Simulation summary

YAuSi (#186), (11-20) face, 6.4 Å thick layer | DFT (PBEsol) (remark: doubtful) | density of states within about 0.2 eV of the Fermi level 0.569 states/eV per atom
Ca₂AlSi, thin (010)-oriented layer, about 11 Å thick, orientation given in the ordered crystal's axes, with lithium in place of the outermost calcium | HISS | density of states within about 0.2 eV of the Fermi level 0.358 states/eV per atom
Ir₃Co₄ (#160) | MVS | density of states within about 0.4 eV of the Fermi level 1.014 states/eV per atom | spin polarisation near the Fermi level -47.48 % | largest spin moment on one atom 1.993 μB
Au₅Ag₅Al₂ (#12), point defect Ni(Al), sublattice concentration 1/6 | DFT (r2SCAN) (remark: doubtful) | substitution energy 0.98 eV
HfNiAl₅ (#123) | PBEsol+DMFT | largest lasting moment of a d shell in the paramagnet 0.014 μB | largest instantaneous moment of a d shell 0.935 μB | mass enhancement of the quasiparticles 1.022
Y₃AlN (#221), point defect Ge(Al), sublattice concentration 1/7 | hybrid DFT (HSE06) | substitution energy -0.29 eV
NiAs-type AlAs (#194), point defect N(As), sublattice concentration 1/24 | OFR2 (remark: doubtful: it includes the strain energy of another functional's geometry) | substitution energy -0.01 eV
Ta₂NbMo₂S₁₀ (#1), point defect N(S) (site 5 of 10), sublattice concentration 1/20 | rVV10 | substitution energy 1.34 eV
SnGe3Se8 (C2) | BEEF-vdW | computed band gap 1.46 eV
CaGa₄O₇ (#15) | r2SCAN0 | computed widest gap near the Fermi level 5.691 eV | computed gap between filled and empty levels 5.691 eV
Sc₆Sn₂N (#225), (1 1 1) face, 20.5 Å thick layer | hybrid DFT (HSE06) | computed band gap 0.00 eV
Hf4Ti3C2N5 (R3m), Bi substituting for Hf (site 2 of 4), 25% Bi | mBEEF | density of states within about 0.4 eV of the Fermi level 0.243 states/eV per atom
Pb₃Hg₃SeTeS₄ (#8) | DFT (PBEsol) | volume 28.4 Å³ per atom
WN (#186), point defect In(W) (site 2 of 2), sublattice concentration 1/16 | DFT (r2SCAN) | substitution energy 3.14 eV
TiV₃In₂ (#38) | DFT (r2SCAN) | transverse speed of sound in a polycrystal 3.199 km/s | elastic Debye temperature 416.6 K
NbRu2Al (Fm-3m), V substituting for Nb, 1 in 8 | r2SCAN+rVV10 | substitution energy 0.20 eV